Calculated properties

With r2SCAN meta-GGA, we obtain for ThAu₂ (#191) an absorption cross section per unit volume of a small sphere in water from 400 to 700 nm of 22 μm²/μm³ and an absorption cross section per unit volume of a small sphere in water from 700 to 1350 nm of 5.2 μm²/μm³.
With r2SCAN+rVV10, we obtain for SnSe (tin selenide) (#42) a crystal density of 5.71 g/cm³. Experimentally, SnSe (orthorhombic distorted rock salt, Pnma) has a density of 6.18 g/cm³ (300 K).
With r2SCAN meta-GGA, we obtain for Sr₂IrAu₃Ga₄ (#115) a DOS at E_F with SOC of 0.45 per eV per atom.
With r2SCAN+U, we obtain for BaNi(SeO3)2 (C2/c) a second-order elastic constant C46 of -9.6 GPa.
Calculations on Zn3OF4 (Cc) with r2SCAN meta-GGA yield a shortest Zn–O bond length of 1.85 angstrom and a shortest Zn–F bond length of 2.01 angstrom.
Calculations on RbSm(CO₃)₂ (#15) with r2SCAN meta-GGA yield a m_e* of 1.20 m₀.
With r2SCAN+rVV10, we obtain for P-gold(I) bromide a K/G of 2.49, a v_l of 1.95 km s⁻¹, a shear sound velocity of 1.00 km s⁻¹, a mean sound velocity v_m of 1.12 km s⁻¹, a Debye temperature of 111 K and an amorphous limit of the lattice thermal conductivity of 0.24 W m-1 K-1.
With r2SCAN+rVV10, we obtain for C₅H₃N₃OS (#15) an enthalpy of formation of 0.07 eV per atom.
Calculations on In2Sn2Se5 (C2/m) with r2SCAN+rVV10 shifted to the HSE06 gap yield a calculated onset–gap separation (E_onset − E_gap) of 0.12 eV, a direct-transition absorption onset at α = 10 × 10⁴ cm⁻¹ of 1.25 eV, a 589 nm absorption coefficient due to k-conserving transitions of 32 per μm and a theoretical maximum power conversion efficiency of a 0.5 μm thick solar cell from direct absorption of 14.9 %.
Calculations on Ca(NH₃)(H₅BN)₂ (#14) with r2SCAN+rVV10 shifted to the HSE06 gap yield a direct-transition absorption onset at α = 1 × 10⁴ cm⁻¹ of 6.22 eV, a calculated onset–gap separation (E_onset − E_gap) of 0.18 eV, a direct-transition absorption onset at α = 10 × 10⁴ cm⁻¹ of 6.91 eV, a 589 nm absorption coefficient due to k-conserving transitions of 0.00 per μm and a theoretical maximum power conversion efficiency of a 0.5 μm thick solar cell from direct absorption of 0.0 %.
Calculations on Hf₃MnRu₂ (#123) with r2SCAN meta-GGA yield a second-order elastic constant C11 of 328 GPa, a second-order elastic constant C12 of 82.9 GPa, a second-order elastic constant C13 of 80.2 GPa, a second-order elastic constant C33 of 289 GPa, a second-order elastic constant C44 of 82.4 GPa and a second-order elastic constant C66 of 82.3 GPa.
With r2SCAN meta-GGA, we obtain for CeCo9Ga4 (I4/mcm) a spontaneous magnetization of 0.82 T and a spin polarisation P(E_F) of -52 %.
Calculations on ZrCuAuIn (F-43m) with r2SCAN meta-GGA yield a real part of the dielectric function at 633 nm of 4.6 and an imaginary dielectric function ε_2(633 nm) of 15.
Calculations on Cu₆ZnAl₅ (#71) with r2SCAN meta-GGA yield a volume per atom of 12.8 Å³ per atom.
Calculations on RbFeIrO₆ (#5) with r2SCAN+U yield a magnitude of m_s(Fe) with SOC of 3.19 μB, a magnitude of m_s(Ir) with SOC of 0.57 μB and a total spin magnetization with SOC of 2.09 μB per formula unit.
With r2SCAN meta-GGA, we obtain for Ba3AgGa (C2/m) a ρλ along the worst axis of 87.0 ×10⁻¹⁶ Ω m² and a spin polarization of the current of 6 %.
With HSE06 hybrid DFT, we obtain for MnPtAsO₆ (#15) a calculated bandgap energy of 1.19 eV.
Calculations on AgCd₃Hf₃F₂₀ (#176) with r2SCAN meta-GGA yield a m_e* of 1.10 m₀.
Calculations on C₁₄H₁₅ClO₂S (#2) with r2SCAN meta-GGA yield a bandgap (r2SCAN, SOC not included) of 3.56 eV.
Calculations on CaZn (#62) with r2SCAN meta-GGA yield a shear modulus μ of 12.9 GPa, a modulus of elasticity of 34.3 GPa, a transverse contraction ratio of 0.33, a crystal density of 3.33 g/cm³, a bulk modulus B of 32.6 GPa and a universal anisotropy factor A_U of 2.3. In experiments on CaZn (CrB type, Cmcm), the density is 3.23 g/cm³ (X-ray density, X-ray diffraction).
Calculations on La₃Zn₂In₃ (#71) with r2SCAN meta-GGA yield a width of the energy range where the principal components of Re ε differ in sign of 0.00 eV and an average interband dielectric loss factor ε″ over the 800–2500 nm band of 37.
Calculations on LaMgAg₂In₂ (#164) with r2SCAN meta-GGA yield a size of the In NMR quadrupolar coupling C_Q of 127 MHz and a max. NQR freq. (In) of 21.2 MHz.
Calculations on Mo₂Pd₅Pt₅ (#12) with r2SCAN meta-GGA yield a 4d-projected local density of states at the Fermi level per eV per molybdenum atom of 1.62, a 4d-projected local density of states at the Fermi level per eV per palladium atom of 0.52 and a 5d-projected local density of states at the Fermi level per eV per platinum atom of 0.58.
With r2SCAN+U, we obtain for Ba₂SrCr₂O₆ (#139) a second-order elastic constant C11 of 225 GPa, a second-order elastic constant C12 of 99.1 GPa, a second-order elastic constant C13 of 56.7 GPa, a second-order elastic constant C33 of 174 GPa, a second-order elastic constant C44 of 42.6 GPa and a second-order elastic constant C66 of 104 GPa.